crystal	space group	case	functional	remark	result
α-quartz silica	-	Ir interstitial, charge-state-specific ground-state geometry	HSE06	not checked against measurements	trap level Et − Ev (+1/0) 4.01 eV; shift per unit pressure of the (+1/0) defect level measured from the valence band edge, ET − EV 65 meV/GPa; d(EC − ET)/dp, +1/0 level 40 meV/GPa
4H-silicon carbide	P6₃mc	complex formed by a substitutional As impurity at the Si site and the O interstitial, charge-state-specific ground-state geometry	DD-r²SCAN	not checked against measurements	trap level Et − Ev (+1/-1) 2.25 eV; shift per unit pressure of the (+1/-1) defect level measured from the valence band edge, ET − EV 0 meV/GPa; d(EC − ET)/dp, +1/-1 level 3 meV/GPa
freestanding 1T-HfS₂ monolayer with one Hf vacancy	-	-	r²SCAN+rVV10 with spin–orbit coupling	one charge is never the lowest in HSE06 (negative U); such values missed their lab check	trap level Et − Ev (+1/0) -0.24 eV; donor ionization energy (+1/0) 1.80 eV; defect level ε(+1/0) with respect to the vacuum level -6.88 eV; acceptor ionization energy (0/-1) 1.31 eV; trap depth Ec − Et (0/-1) 0.26 eV; defect level ε(0/-1) with respect to the vacuum level -5.33 eV
one excess Co atom in hydrogenated a-SiCN at 39 at.% H	-	mean over the most stable site of each cell	r²SCAN+rVV10 on r²SCAN geometries	not checked against measurements; the glass is a bond-switching model; charge or spin leaves the guest in some cells; inside a band	trap level Et − Ev (+3/+2) -1.20 eV
β-silicon nitride	-	substitutional Ag impurity at the Si site, net magnetization 1 μB (q = -2), 0 μB (q = -3)	DD-r²SCAN	-	trap level Et − Ev (-2/-3) 3.73 eV; trap depth Ec − Et (-2/-3) 3.22 eV
silicon carbodiimide nitride (Si₂CN₄)	Aea2	substitutional Al impurity at the Si site	r²SCAN with HSE06 band edges + a polaron self-interaction correction	the host's gap may be too narrow; this method missed its lab check	acceptor ionization energy (0/-1) 1.35 eV; trap depth Ec − Et (0/-1) 4.42 eV
zircon-type hafnium silicate	-	W interstitial	G₀W₀@r²SCAN + r²SCAN relaxation energies	a lower state may be missing; spin-orbit coupling matters here, and is left out; less sure for a partly filled d or f shell; a charge may not be stable; the host's gap may be too narrow; not converged with the cell's size; not checked against measurements	trap level Et − Ev (+1/0) 5.63 eV; acceptor ionization energy (0/-1) 5.94 eV; trap level Et − Ev (-1/-2) 5.93 eV
Cr_Pt in free-standing monolayer 1T-PtSe₂	-	-	HSE06	such values missed their lab check	trap level Et − Ev (+1/0) -0.14 eV; donor ionization energy (+1/0) 2.11 eV; defect level ε(+1/0) with respect to the vacuum level -6.27 eV; acceptor ionization energy (0/-1) 0.62 eV; trap depth Ec − Et (0/-1) 1.35 eV; defect level ε(0/-1) with respect to the vacuum level -5.51 eV
an adatom of Cr on free-standing monolayer 2H-MoS2	-	-	rev-vdW-DF2	such values missed their lab check	trap level Et − Ev (+1/0) 1.10 eV; donor ionization energy (+1/0) 0.62 eV; defect level ε(+1/0) with respect to the vacuum level -5.06 eV
alpha-germanium	-	lattice vacancy, net magnetization 1 μB (q = -3), 0 μB (q = -4)	DD-r²SCAN	one charge would lose its carrier to a band	trap level Et − Ev (-3/-4) 0.73 eV; trap depth Ec − Et (-3/-4) -0.02 eV
WO3	P21/c	Ca on W's site	DD-RSH-CAM	-	trap level Et − Ev (-2/-4) 2.46 eV; trap depth Ec − Et (-2/-4) 1.43 eV
CuAu-I Ga₀.₅Al₀.₅As	-	substitutional Fe impurity at the Ga site, ordered phase of the alloy	HSE06	less sure for a partly filled d or f shell; this method missed its lab check	acceptor ionization energy (0/-1) 0.56 eV; trap depth Ec − Et (0/-1) 1.29 eV